Compound; System; Functional; Remark; Solution energy (rutile GeO2 consumed, monoclinic ZrO2 formed) [eV per Ge]; Dopant-induced shift in the vacuum-level step ΔE_vac (dopant side minus far side) [eV]
free-standing (001) slab of antipolar orthorhombic (Pbca) ZrO2 with 6 cation layers; Miller indices referred to the 10.1 × 5.3 × 5.1 Å cell, unpassivated, 1 Ge_Zr per 53 Å² surface cell, dopants in the outermost cation layer; r²SCAN on r²SCAN+rVV10 geometries; not checked against measurements; -0.106; 0.30